DFT results

Cr2SnO6 in P42/mnm | r2SCAN+U | bulk modulus B_0: 231 GPa
Co1 Ni8 in I4/mmm, tetragonal | r²SCAN | bulk modulus B_0: 223 GPa
Sc3Cu3Sb4 in I-43d | r²SCAN | bulk modulus B_0: 87 GPa
K5 O2 Sr2 in P4/mmm, tetragonal | r²SCAN | bulk modulus B_0: 7 GPa
SrCa4Se3 in I4mm | GGA-PBEsol | bulk modulus B_0: 34 GPa
Be3MnSe4 in I-42m | r²SCAN | bulk modulus B_0: 71 GPa
Mn1 P5 Si1 in Cm, monoclinic | r²SCAN | bulk modulus B_0: 134 GPa
TlYNi2O7 in Imma | r2SCAN+U | bulk modulus B_0: 206 GPa
Cu2 O9 Re3 in P6/mmm, hexagonal | r²SCAN | bulk modulus B_0: 177 GPa
α-VIr in Cmmm, orthorhombic | r²SCAN | bulk modulus B_0: 278 GPa
F1 N1 Zn2 in Pna2_1, orthorhombic | r²SCAN | bulk modulus B_0: 43 GPa
enargite-type Cu3PS4 | r2SCAN+rVV10 | bulk modulus B_0: 92 GPa
Al1 B2 Re2 in Cmmm, orthorhombic | r2SCAN+rVV10 | bulk modulus B_0: 310 GPa
Ca1 Dy1 Ni3 O1 P3 in P4/nmm, tetragonal | r²SCAN | bulk modulus B_0: 115 GPa
Al1 B1 Se3 in Cc, monoclinic | r2SCAN+D4 | bulk modulus B_0: 50 GPa
As1 Ga1 Ge8 in R3m, rhombohedral | r²SCAN | bulk modulus B_0: 71 GPa
O2 W1 in P4_2/mnm, tetragonal | r2SCAN+U | bulk modulus B_0: 260 GPa
As1 B1 Ca2 N4 in I-4, tetragonal | r²SCAN | bulk modulus B_0: 158 GPa
Cs2 P2 Si1 in Ibam, orthorhombic | r²SCAN | bulk modulus B_0: 20 GPa
Li1 N4 Y4 in I4/mmm, tetragonal | r²SCAN | bulk modulus B_0: 115 GPa
Al2 Mg1 Te4 in Pmm2, orthorhombic | r2SCAN+rVV10 | bulk modulus B_0: 32 GPa
Pb2Ti3SnW3O18 in P-1 | r²SCAN | bulk modulus B_0: 116 GPa
Cl2 Pt1 Sn1 Te2 in R-3m, rhombohedral | r2SCAN+rVV10 | bulk modulus B_0: 27 GPa
Ge1 Mg1 Y1 in P-62m, hexagonal | r²SCAN | bulk modulus B_0: 70 GPa